Calculated properties

DFT-r2SCAN gives the (01-12) surface of Sr9Ca17SnO27 (R3m) a surface energy σ of 0.61 J/m2.

DFT (LDA) gives Zr2InN (P63/mmc) a magnetization M of 0.00 μB/atom.